Simulation summary

With r2SCAN+rVV10, we obtain for a sheet of MnS2 [R-3m] (4 layers) a cleaving energy of 0.23 J/m^2.
With PBEsol, we obtain for Hf2Ni2Zn3 [C2/m] a V/N of 14.7 Å³ per atom.
Calculations on a sheet of triclinic Sn₃Se₂S₄ [P1̄, triclinic] (number of layers: 1) with SCAN yield a conduction band minimum below the vacuum level of 5.18 eV.
With r2SCAN, we obtain for SrCaZn2Sn2 [P3m1] (remark: doubtful: it relaxed to a cell whose proportions differ from the given one's by over 8%) a bulk modulus of 44 GPa.
With r2SCAN, we obtain for a neutral missing scandium atom (7-fold site) in rhombohedral Sc₄IrNi₂ [R3̄m, rhombohedral] (vs. pure elements, 28 atoms/cell) an E_form of 3.18 eV.
Calculations on the orthorhombic B₂NP(110) surface [Pmc2₁, orthorhombic] (film thickness 7.5 Å) with HSE12 yield a calculated band-gap energy of 2.24 eV.
Calculations on the tetragonal Zr₂NbBi(110) surface [P4/mmm, tetragonal] (film thickness 12.9 Å) with r2SCAN+SOC yield a workfunction of 4.05 eV.
Calculations on Co substituting for Cr in Cr2Hf2C3 [P-1] (1 in 10) with BEEF-vdW (remark: doubtful: it includes the strain energy of another functional's geometry) yield a substitution energy of 0.77 eV.